r2SCAN+rVV10 run on bare InP(110) surface, surface In atom (bonded to 3 P, and to O of the adsorbate; 0.5 Å below the adsorbate-free surface's top heavy atom) beside intact adsorbed H2O2, adsorbate coverage of 0.68 per nm² (remark: at best metastable, as a reacted form is lower) finished: shortest bond length In-P = 2.53 Å, longest bond length In-P = 2.54 Å, bond length In-O (to the adsorbate) = 2.36 Å